Task: estimate the HSE result for Zn₅Pd₂ (P4/mbm, No. 127).
Answer: density of states within about 0.4 eV of the Fermi level 0.293 states/eV per atom

Q: What does GGA-PBEsol give for Ga substituting for Al in NbCo3Al2 (P4/mmm) (1 in 8)?
A: The density of states within about 0.4 eV of the Fermi level is 0.613 states/eV per atom.

Q: What does r²SCAN give for the neutral Oᵢ defect in PtHfSc (Pnma, No. 62) (cell size N_atoms = 24)?
A: The density of states within about 0.4 eV of the Fermi level is 0.601 states/eV per atom.

Q: What does GGA-PBEsol give for the neutral v_C defect in Nb₂Ti₃CN₄ (I4mm, No. 107) (cell size N_atoms = 50)?
A: The density of states within about 0.4 eV of the Fermi level is 0.413 states/eV per atom.

Q: What does GGA-PBEsol give for the Sc_Y defect in Pd₉Y₂Te (P4/mmm, No. 123) (site fraction 1/4)?
A: The density of states within about 0.4 eV of the Fermi level is 0.542 states/eV per atom.

Task: estimate the r²SCAN result for HfPd3Al2 (P-3m1).
Answer: density of states within about 0.4 eV of the Fermi level 0.432 states/eV per atom

Q: What does HSEsol give for Mo₇Nb (R-3m, No. 166)?
A: The density of states within about 0.4 eV of the Fermi level is 0.407 states/eV per atom.

Task: estimate the HSE result for a neutral Mo-on-Ir antisite in ZrTiMoIr (F-43m) (32-atom cell).
Answer: density of states within about 0.4 eV of the Fermi level 0.618 states/eV per atom

Task: estimate the HISS result for L12-ordered PtFe₃ (remark: doubtful: the cells may be in different spin or electronic states, so their differences needn't come from the stated change).
Answer: density of states within about 0.4 eV of the Fermi level 0.629 states/eV per atom, spin polarisation near the Fermi level -73.53 % and largest spin moment on one atom 3.350 μB
In the lab, it shows an ordered moment of 2.7 μB (Cu3Au type, for Fe, 4.2 K, atomically ordered).

Task: estimate the OFR2 result for 1T-ZrTe2 (P-3m1).
Answer: density of states within about 0.4 eV of the Fermi level 0.282 states/eV per atom

Task: estimate the HSE result for the Mo_W defect in WNb₃C₄ (R-3m, No. 166) (site fraction 1/4).
Answer: density of states within about 0.4 eV of the Fermi level 0.299 states/eV per atom

Task: estimate the GGA-PBEsol result for Al₅CoTi (P4/mmm, No. 123).
Answer: density of states within about 0.4 eV of the Fermi level 0.426 states/eV per atom